Simulation summary

1. Ta3W3B4 (Cm), Cl substituting for B (site 1 of 3), 1 in 12: SevenNet-l3i5 (machine-learned potential) substitutional energy 3.84 eV
2. CrMoNbTa(110) surface (F-43m, #216), 4.4 Å slab: HSE06 (remark: doubtful: it includes the strain energy of another functional's geometry) specific surface energy 2.93 J m⁻²
3. Ca3ZnN (Pm-3m), P substituting for N, 1 in 8: HSE06 N(E) within ~0.4 eV of E_F 0.435 states/eV per atom
4. ordered Ga0.5Al0.5P (P3m1, #156), neutral Al vacancy defect (site 3 of 4), 48-atom supercell: r²SCAN avg. 1NN radial relaxation around the defect (+ outward, − inward) -0.013 Å, largest atomic shift in the host crystal 0.035 Å
5. Ir3Ni4 (I4/mmm, #139), neutral Ni-on-Ir antisite (next to 4 Ir and 8 Ni), 35-atom supercell: PBEsol spin polarization near the Fermi level -6.84 %, highest spin moment of any atom 0.482 μB
6. CaF6InNa (P3, #143): TM computed E_g 4.61 eV
7. hcp nickel, Fe on a lattice site, 1-in-36 replacement: r²SCAN a-axis lattice constant 2.447 Å, c-axis lattice parameter 4.067 Å, doped-site bond distance d_avg, averaged over the 12 nearest neighbours 2.461 Å, change in cell volume per atom 0.220 %
8. MoTe8TiW2 (P1, #1): r2SCAN+rVV10 a-axis lattice constant 3.573 Å, cell length b 6.230 Å, c-axis lattice parameter 14.51 Å
9. At3In (C2/m, #12), sheet, N = 2 layers: HSE06+D3 E_vac − E_VBM 6.36 eV
10. Ni5Ta2(110) surface (Ibam, #72), 11.0 Å slab: PBEsol N(E) within ~0.2 eV of E_F 0.723 states/eV per atom
11. Pd2PuSi2(100) surface (I4/mmm, #139), 8.1 Å slab: LDA (remark: not the ground state) workfunction 4.28 eV
12. Mg5Zn (R32, #155), Ga substitutional on Zn, 1-in-8 replacement: PBEsol N(E) within ~0.4 eV of E_F 0.346 states/eV per atom
13. Ru5YZr4 (P4/mmm, #123): r2SCAN+D3(BJ) N(E) within ~0.4 eV of E_F 0.284 states/eV per atom
14. MgS2TeZn2 (P3m1, #156), neutral Mg vacancy defect, 54-atom supercell: LC-ωPBE (remark: doubtful: the k-mesh, or the interpolation on it, may be too coarse) computed widest gap in the density of states around E_F 3.639 eV, computed energy separation between the highest filled and lowest empty states 3.639 eV, total spin moment per cell 2 μB, highest spin moment of any atom 0.214 μB
15. beta-Co2As2O7 (C2/m), (110) surface, 14.9 Å film: PBEsol (remark: doubtful: the cells may differ in a second way, such as a distortion that only some of them made, so their differences needn't come from the stated change) E_vac − E_VBM 5.37 eV
16. Ba2Sr4Te5S (P-1): r²SCAN (remark: doubtful) m_e* 0.38 m0
17. Ag3Au2Y3(10-10) surface (P-62m, #189), 19.1 Å slab: PBEsol N(E) within ~0.2 eV of E_F 0.715 states/eV per atom
18. AgCu2Pd3Ta2 (I4/mmm, #139): N12 mean atomic volume 14.9 A^3/atom
19. Cu2CdSiS4 (Pmn21), W substituting for Cd, 1 in 4: DD-r2SCANH computed widest gap in the density of states around E_F 1.291 eV, computed energy separation between the highest filled and lowest empty states 1.291 eV, total spin moment per cell 2 μB, highest spin moment of any atom 1.065 μB [experiment: undoped Cu2CdSiS4 (wurtz-stannite, Pmn21): band gap = 2.45 eV (300 K, indirect)]
20. N6NbTiZr4 (P3m1, #156): optPBE-vdW N(E) within ~0.4 eV of E_F 0.390 states/eV per atom
21. CuO6RuSr2(100) surface (I4/m, #87), 10.5 Å slab: r²SCAN (remark: doubtful) specific surface energy 0.96 J m⁻²
22. AgPS4Zn (I-4, #82), Ge substitutional on P, 1-in-5 replacement: PBEsol+D3(BJ) (remark: doubtful: it includes the strain energy of another functional's geometry) substitutional energy 0.55 eV
23. Hf3Si2 (P4/mbm, #127), As substitutional on Si, 1-in-12 replacement: OFR2 N(E) within ~0.4 eV of E_F 0.638 states/eV per atom
24. O32Pb2Ta15 (R-3, #148): vdW-DF3-opt2 mean atomic volume 12.7 A^3/atom
25. PtRhY (C2/m, #12): LDA N(E) within ~0.4 eV of E_F 0.759 states/eV per atom
26. BGa4InP6 (P3m1, #156), Ge substitutional on P (site 5 of 6), 1-in-24 replacement: HSE06 (remark: doubtful: it includes the strain energy of another functional's geometry) substitutional energy 2.09 eV
27. BaCuPdSb2(100) surface (P4/nmm, #129), 9.3 Å slab: LDA workfunction 4.02 eV
28. CrSeBr (Pmmn): LDA (remark: without LO-TO splitting) highest-frequency Γ mode without LO–TO splitting 301 cm-1
29. CZn (P63/mmc, #194): r2SCAN+D3(BJ) N(E) within ~0.4 eV of E_F 0.137 states/eV per atom
30. CHf2N4Ti3(110) surface (I4mm, #107), 6.5 Å slab: r²SCAN computed E_g 0.00 eV
31. In2SbSe (P4/mmm): MACE-MPA-0 (machine-learned potential) mean atomic volume 27.2 A^3/atom
32. NiAs-type baria, Br substitutional on O, doped with 6.25% bromine: DD-r2SCANH computed energy separation between the highest filled and lowest empty states 0.000 eV